formula & symmetry & case & functional & remark & result & measured \\
\hline
WS$_2$ (tungsten disulfide) & - & tellurium replacing sulfur (Te$_\text{S}$) in a sheet, 1 in 24 & DFT (PBE) & doubtful & electron affinity 3.78 eV & - \\
(110)-oriented AgCo surface & P4/nmm, No. 129 & 7.7 Å film & DFT (PBE) & - & density of states within about 0.2 eV of the Fermi level 0.610 states/eV per atom; spin polarisation near the Fermi level -52.71 %; largest spin moment on one atom 1.802 μB & - \\
Fe3C & R-3c & - & DFT (PBEsol) & - & energy of formation -0.01 eV/atom & Fe3C (Pnma): formation enthalpy 25.2 kJ/mol (298 K) \\
VRbCl$_3$ & P6$_3$/mmc, No. 194 & sulfur replacing chlorine (S$_\text{Cl}$), 16.7% S & r2SCAN meta-GGA & - & net spin moment of the cell 5 μB; largest spin moment on one atom 2.277 μB & - \\
(11-20)-oriented ordered In$_{0.5}$Ga$_{0.5}$As$_{0.5}$Sb$_{0.5}$ surface & R3m, No. 160 & 4.4 Å film & DFT (PBE) & - & theoretical band gap 1.20 eV & - \\
Sc2VN3 & P-3m1 & Ti substituting for V, 1 in 4 & PET-OMat-S (machine-learned potential) & - & substitution energy -1.58 eV & - \\
NbRu2Al & P4/mmm & - & PET-MAD-S 1.6 (machine-learned potential) & - & elastic constant C44 90.32 GPa & - \\
NaYF$_4$ (sodium yttrium fluoride) & R-3m, No. 166 & scandium replacing yttrium (Sc$_\text{Y}$), 1 in 4 & DFT (PBE) & - & substitution energy 0.89 eV & - \\